Computed values

Compound, Space group, System, Theory, Cleavage energy [J/m²]
SnPt2Se6, "C2/m, No. 12", "free-standing 2D crystal, 2-layer slab", PBE+D3(BJ), 0.54
arsenic, "Cmce, No. 64", "free-standing 2D crystal, 2-layer slab", PBE+D3, 0.47
stannous oxide, "Pmn21, No. 31", "free-standing 2D crystal, 1 layer thick", PET-OMAD-S+D3(BJ) (machine-learned potential), 0.60
titanium(III) oxychloride, "Pmmn, No. 59", "free-standing 2D crystal, 2-layer slab", r2SCAN+D3(BJ), 0.30
CaAsTe3, R-3, "sheet, 2 layers", PBE+D3(BJ), 0.31
MnNiP2S6, "C2, No. 5", "free-standing 2D crystal, 1 layer thick", rev-vdW-DF2, 0.30
ordered In0.5Ga0.5Se, "R3m, No. 160", "free-standing 2D crystal, 1 layer thick", PBE+D3(BJ), 0.30
GeBi2S2Te2, "R3m, No. 160", "free-standing 2D crystal, 1 layer thick", rev-vdW-DF2, 0.33